DFT results

* monoclinic Ti3Se2S2(101) slab in C2/m: r²SCAN adsorption energy of whole NH3 in r2SCAN -1.02 eV
* monoclinic NbFe10Co18Ni4Cu2Ga13(001) slab in Pm: r²SCAN adsorption energy of whole NH3 in r2SCAN -1.31 eV
* hexagonal LuBi(10-10) slab in P63/mmc: r²SCAN adsorption energy of whole NH3 in r2SCAN -1.28 eV
* hexagonal CaZnSi(0001) slab in P63/mmc: r²SCAN adsorption energy of whole NH3 in r2SCAN -0.86 eV
* CrNi14Si in Pmmm, (011) surface: r²SCAN adsorption energy of whole NH3 in r2SCAN -1.19 eV
* orthorhombic Sr6PbGeO2(121) slab in Cmcm: r²SCAN adsorption energy of whole NH3 in r2SCAN -0.68 eV
* orthorhombic BeAl4As4Te(100) slab in Imm2: r²SCAN adsorption energy of whole NH3 in r2SCAN -1.68 eV
* tetragonal SrLaCu2Ge2N2(111) slab in P4mm: r²SCAN adsorption energy of whole NH3 in r2SCAN -0.77 eV
* Hf4TaN4H in I4/m, (001) surface: r²SCAN adsorption energy of whole NH3 in r2SCAN -1.05 eV